Simulation summary

LiLa2FeO6 (space group R-3), -3% biaxial strain in the (11-20) plane / HSEsol (remark: not the ground state) / calculated bandgap energy 2.33 eV
orthorhombic AgCu2 (space group Cmcm), +1.5% shear strain between [100] and [010] / HSE06 / calculated bandgap energy 0.00 eV
monoclinic As2SO2 (space group C2), +1.5% biaxial strain in the (001) plane / LMBJ / calculated bandgap energy 3.68 eV
orthorhombic Ga3AlPAs3 (space group Pmm2) / HSE06 / calculated bandgap energy 1.91 eV